Simulation summary

We ran r2SCAN on r2SCAN+rVV10 geometries on a free-standing (101) slab of tetragonal (P42/nmc) Hf0.5Zr0.5O2 with 5 cation layers (indices based on a 3.6 × 3.6 × 5.2 Å unit cell, layered Hf/Zr ordering, 3 adsorbed H2O per face, 45 Å² surface cell) (remark: not checked against measurements; it may have no barrier to the lower form; sensitive to the arrangement of H; only metastable) and found that its abs. face-to-face vacuum-level offset is 0.07 eV.